DFT results

Task: estimate the MACE-MPA-0 (machine-learned potential) result for Sc3InGa2N6 in Cm (-1.5% biaxial strain in the (001) plane).
Answer: E_strained − E_unstrained 4.976 meV atom⁻¹ and mean biaxial stress (tension positive) -4.970 GPa

Q: What does DFT (LDA) give for GaAlNAs in P3m1 (-2.4% biaxial strain in the (0001) plane) (remark: doubtful)?
A: The average band velocity magnitude at EF is 4.218 10⁵ m/s.

Q: What does HSE06@PBE give for Ge2N4Sn in Imma, No. 74 ((001) biaxial strain, ε = -0.75%)?
A: The theoretical band gap is 1.67 eV.

Q: What does WC give for AuC2O6V in R-3, No. 148 (remark: doubtful: it includes the strain energy of another functional's geometry)?
A: The E_f is -1.23 eV per atom.

Q: What does HSE06@PBE give for KMgSb in P4/nmm (-4.5% biaxial strain in the (110) plane)?
A: The theoretical minimum vertical band gap is 1.863 eV.

Q: What does rVV10 give for In2GaP3 in I-4m2 (-3% biaxial strain in the (110) plane)?
A: The conduction-band effective mass is 0.08 m₀.

Q: What does DFT (PBE) give for Dy2KRbS4 in C2/m, No. 12?
A: The density of states within about 0.2 eV of the Fermi energy is 1.207 states/eV per atom, the degree of spin polarisation around EF is -100 % and the largest atomic spin magnetic moment is 4.814 μB.

Task: estimate the optB88-vdW result for α-germanium(II) sulfide.
Answer: E_f -0.49 eV per atom
Experiment gives it a formation enthalpy of -69 kJ/mol (298 K).